Computed values

Task: estimate the DFT (r2SCAN) result for Ca8 O31 Ta16 [Cm, no. 8].
Answer: formation energy per atom -2.85 eV per atom

Task: estimate the DFT (r2SCAN) result for Ge1 Pt3 Sm1 [P4mm, no. 99].
Answer: formation energy per atom -0.99 eV per atom

Task: estimate the DFT (r2SCAN) result for Nb1 Pd3 Te1 [Amm2, no. 38].
Answer: formation energy per atom -0.39 eV per atom

Task: estimate the DFT (r2SCAN) result for Al2 Co1 Ga1 O6 [R3, no. 146].
Answer: formation energy per atom -2.48 eV per atom

Q: What does r2SCAN+rVV10 give for Cs1 Hf2 N5 Zr2 [R$\bar{3}$m, no. 166]?
A: The formation energy per atom is -1.73 eV per atom.

Task: estimate the r2SCANh result for As1 Dy1 O1 Zn1 [R$\bar{3}$m, no. 166].
Answer: formation energy per atom -2.07 eV per atom

Task: estimate the r2SCAN+rVV10 result for Bi1 Cd1 Cl1 O2 [P2$_1$/m, no. 11].
Answer: formation energy per atom -1.44 eV per atom

Task: estimate the DFT (r2SCAN) result for Ag1 Ir2 Sn1 [Fm$\bar{3}$m, no. 225].
Answer: formation energy per atom 0.16 eV per atom

Q: What does DFT (r2SCAN) give for CaO$_2$ (calcium peroxide) [Pa$\bar{3}$, no. 205]?
A: The formation energy per atom is -2.09 eV per atom.
When CaO2 (I4/mmm) is measured, the formation enthalpy is -157.5 kcal/mol, or -2.277 eV/atom.

Q: What does DFT (r2SCAN) give for α-boron suboxide?
A: The formation energy per atom is -0.75 eV per atom.

Task: estimate the DFT (PBEsol) result for YZrCo2 [Amm2].
Answer: formation energy per atom -0.20 eV per atom

Q: What does r2SCAN+rVV10 give for Ba4Au3Ge20 [Pm-3n]?
A: The formation energy per atom is -0.38 eV per atom.